Calculated properties

Formula  Space group  Case  Theory  Remark  ⁵¹V quadrupolar coupling constant [MHz]
4H-SiC  P6_3mc, #186  complex of a vanadium substitutional on Si and a F substitutional on C, 4H polytype, charge +1, spin 3/2, on the hexagonal site of C and the quasi-cubic site of Si, about C1 symmetry, nucleus: V with 3 C at 2.00 to 2.04 Å and 1 F at 2.05 Å, part of the defect and with the most spin  r2SCAN on HSE06 geometries  not checked against measurements; this charge is never the stable one; a state with opposed spins is lower; the ground state is unsure; the sign means little, as η is near 1  -5.58
c-BN  -  vanadium substitutional on B, charge 0, spin 1, about Td symmetry, nucleus: V with 4 N at 1.83 Å, part of the defect and with the most spin  DD-PBE0 on HSE06 geometries  not checked against measurements  0.00
tetragonal rutile SnO2  -  vanadium substitutional on Sn, charge 0, spin 1/2, about D2h symmetry, nucleus: V with 6 O at 1.95 to 1.97 Å, part of the defect and with the most spin  DD-PBE0 on HSE06 geometries  not checked against measurements  -9.11